DFT results

crystal, case, functional, remark, result
amorphous In₂O₃, "O atom (bonded to 4 In at 2.10 to 2.27 Å), defect-free quenched configuration #2", r2SCAN with semicore states, such values missed their lab check; a learned potential made the glass, nuclear quadrupole coupling constant C_Q of ¹⁷O 1.54 MHz
amorphous phase of In-Ga-Zn-O with 1:1:2 cation stoichiometry, "O atom (bonded to 2 In and 2 Zn; 3.85 Å from the defect) at interstitial H (charge -1; as a hydroxyl; nearest metals Ga at 2.3 Å, Zn at 2.4 Å, Zn at 2.5 Å, Ga at 2.6 Å and In at 2.8 Å)", HSE06 on r2SCAN geometries, "such values missed their lab check; a learned potential made the glass; metals trap two of the electrons, and in HSE06 such forms are almost never as stable as charge +1; includes a lasting rearrangement of the glass", nuclear quadrupole coupling constant C_Q of ¹⁷O -2.28 MHz
underdense amorphous InGaZnO₄ of density 4.75 g/cm³, "O atom (neighbours Ga at 1.86 Å (which has 4 O), Zn at 1.99 Å (4 O), In at 2.34 Å (6 O), In at 2.44 Å (5 O); 2.9 Å from the defect) at an O vacancy holding one H (charge -1; as H on metal; the missing O was bonded to 2 In and 1 Zn; nearest metals Zn at 1.8 Å, In at 2.3 Å, In at 2.3 Å, Ga at 3.2 Å and Ga at 3.7 Å)", r2SCAN meta-GGA, "such values missed their lab check; a learned potential made the glass; metals trap two of the electrons, and in HSE06 such forms are almost never as stable as charge +1", nuclear quadrupole coupling constant C_Q of ¹⁷O -3.64 MHz; quadrupolar asymmetry parameter η_Q 0.50
amorphous In-Ga-Zn oxide (In:Ga:Zn = 5:1:6), "O atom (bonded to 2 In, 1 Ga and 1 Zn; 3.85 Å from the defect) at interstitial H (charge -1; as a hydroxyl; nearest metals Zn at 2.1 Å, In at 2.4 Å, Zn at 2.5 Å, Zn at 2.6 Å and Zn at 2.9 Å)", HSE06 on r2SCAN geometries, "such values missed their lab check; a learned potential made the glass; the structure isn't a minimum in HSE06; it may ionize in a larger cell; metals trap two of the electrons, and in HSE06 such forms are almost never as stable as charge +1; includes a lasting rearrangement of the glass", nuclear quadrupole coupling constant C_Q of ¹⁷O -3.01 MHz
amorphous In-Ga-Zn oxide (In:Ga:Zn = 1:2:1), "O atom (bonded to 1 In, 2 Ga and 1 Zn; 2.81 Å from the defect) at interstitial H (charge -1; as H on metal; nearest metals Zn at 1.6 Å, In at 1.9 Å, Ga at 2.8 Å, In at 2.9 Å and In at 2.9 Å)", HSE06 on r2SCAN geometries, "such values missed their lab check; a learned potential made the glass; usually not the lowest form at this charge; the sign means little, as η is near 1", nuclear quadrupole coupling constant C_Q of ¹⁷O -2.44 MHz
amorphous phase of In-Ga-Zn-O with 2:1:1 cation stoichiometry, "O atom (bonded to 4 In; 3.89 Å from the defect) at an O vacancy holding one H (charge +1; as H on metal; the missing O was bonded to 3 In and 1 Ga; nearest metals In at 2.0 Å, Ga at 2.0 Å, In at 2.7 Å, In at 3.3 Å and Ga at 3.6 Å)", HSE06 on r2SCAN geometries, such values missed their lab check; a learned potential made the glass, nuclear quadrupole coupling constant C_Q of ¹⁷O 1.73 MHz
a-In-Zn-O (cation ratio In:Zn = 2:1), "O atom (bonded to 2 In and 2 Zn; 3.54 Å from the defect) at interstitial H (charge -1; as a hydroxyl; nearest metals In at 2.6 Å, Zn at 2.7 Å, In at 2.7 Å, In at 2.7 Å and Zn at 2.8 Å)", LAK on r2SCAN geometries, "such values missed their lab check; a learned potential made the glass; it may ionize in a larger cell; metals trap two of the electrons, and in HSE06 such forms are almost never as stable as charge +1; the sign means little, as η is near 1", nuclear quadrupole coupling constant C_Q of ¹⁷O 2.59 MHz
amorphous In-Ga-Zn oxide (In:Ga:Zn = 1:3:6), "O atom (bonded to 1 Ga and 2 Zn at 1.83 to 1.98 Å), defect-free, quenched sample 4", r2SCAN with semicore states, such values missed their lab check; a learned potential made the glass, nuclear quadrupole coupling constant C_Q of ¹⁷O 5.79 MHz